Computed values

(110)-oriented Ga₂SiSe surface in I4̄2d, 10.0 Å slab by HSE06 hybrid DFT → surface energy 0.68 J/m²
(101̄0)-oriented Y₃ZnAl₂ surface in P3̄m1, 4.4 Å slab by DFT (PBEsol) → surface energy 1.32 J/m²
(112̄0)-oriented HfPdNiAl surface in P6̄m2, 6.2 Å slab by PET-OMat-S (machine-learned potential) → surface energy 1.78 J/m²
(110)-oriented L21 MnPd₂In surface, 4.5 Å slab by r2SCAN meta-GGA → surface energy 1.18 J/m²